{"formula": "SiO2(101) (α-cristobalite, single SiOH: 4.9 nm⁻²)", "case": "surface O atom (bonded to H and Si, and to Sn of the adsorbate; 0.3 Å below the adsorbate-free surface's top heavy atom; one of 2 alike) beside intact adsorbed SnF4, surface concentration Γ = 0.61 nm⁻²", "xc": "PBEsol ΔSCF on r2SCAN+rVV10 geometries", "remark": "its lab check passed, but had no case like this", "O 1s XPS peak position on a binding-energy scale zeroed at the adsorbate-free surface's vacuum level and calibrated with one measured line [eV]": 539.60, "O 1s binding energy shift relative to the substrate peak [eV]": 1.66}
{"formula": "0.25 ML O(hcp)/Ru(0001)-(2×2)", "case": "O atom (bonded to Ru, and to 3 Ru of the surface; one of 2 alike) of intact adsorbed RuO4, surface concentration Γ = 0.99 nm⁻²", "xc": "r2SCAN ΔSCF on r2SCAN+rVV10 geometries", "remark": "its lab check passed, but had no case like this; partly dissociated, with a bond stretched by over 18%; at best metastable, as a reacted form is lower", "O 1s binding energy (referenced to the Fermi level, calibrated to one measured line) [eV]": 530.29}
{"formula": "amorphous Al2O3 bearing 7.2 fluorine atoms per square nanometer", "case": "surface O atom (bonded to 3 Al; 2.1 Å below the surface's top heavy atom; one of 7 alike)", "xc": "HSE06 ΔSCF on r2SCAN+rVV10 geometries", "remark": "its lab check passed, but had no case like this; one small patch, and a learned potential made the glass; the surface is metastable, as it has a lower form", "EB(O 1s) (E_vac = 0, calibrated to one experimental line) [eV]": 537.58, "O 1s binding energy shift relative to the substrate peak [eV]": -0.14}
{"formula": "hydroxylated monoclinic HfO2(-111), with 2.3 terminal OH and 2.3 bridging OH per nm²", "case": "O atom (in C3H9HfO3; bonded to C and Hf, and to Hf of the surface; one of 2 alike) of the adsorbed product of the step O-H* + Hf(OMe)4 → O-Hf(OMe)3* + MeOH, coverage 0.76 per nm²", "xc": "PBEsol ΔSCF on r2SCAN+rVV10 geometries", "remark": "its lab check passed, but had no case like this; the product may have lower forms", "O 1s XPS peak position on a binding-energy scale zeroed at the adsorbate-free surface's vacuum level and calibrated with one measured line [eV]": 537.01, "O 1s binding energy shift relative to the substrate peak [eV]": 1.67}